First-principles data

1. TiN (space group Fm3̄m, cubic), freestanding 0.42 nm thick membrane with (100) surface orientation, made, 2 atomic layers: RPBE on rescaled r²SCAN geometries (remark: not checked against measurements) E − E_bulk per atom at 0 K 0.311 eV atom⁻¹, excess energy per unit nominal surface area at 0 K 1.09 J m-2
2. the gas-phase silylation WF6 + Si2H6 → W(SiH3)F5 + SiH3F: ωB97X-D3(BJ) S(TS) − S(separated reactants) at 298 K and 1 bar on the singlet spin surface -163.8 J/(mol K), vibrational zero-point component of Δ‡H on the singlet PES referenced to the separated reactants 11.7 kJ/mol